the reaction H2* + Cl* → HCl* + H* on Mo(110) precovered with 8.9 Cl per nm² (1.12 nm² cell) was studied in rev-vdW-DF2 (remark: the barrier may be too high, as the path starts above the reactants' lowest state; the layer rearranges into a higher form than its reference, and a lower one may exist), where its length of the breaking H-H bond at the TS equals 1.15 angstrom, its TS H···Cl distance (bond formation) equals 1.48 angstrom, its imaginary frequency of the transition state (magnitude, rigid slab) equals 362 1/cm, its net Bader charge on the adsorbate in the activated complex equals -0.48 e and its ZPE correction to E_a,fwd equals 0.01 eV. H2* dissociation into 2 H* on the Hf/N-terminated HfN(100) surface was studied in rev-vdW-DF2 (remark: the program warned about an electronic state), where its length of the breaking H-H bond at the TS equals 1.17 angstrom, its imaginary frequency of the transition state (magnitude, rigid slab) equals 1050 1/cm, its net Bader charge on the adsorbate in the activated complex equals -0.60 e and its ZPE correction to E_a,fwd equals -0.09 eV.